Calculated properties

DFT-HSE06 run on Zn₂SiSe₄ (I-42m, No. 121) finished: calculated band gap = 3.0 eV
DFT-r2SCAN run on Pt₃Ga₂Si₄ (platinum gallium silicide) (P-3m1, No. 164) finished: bulk modulus = 158 GPa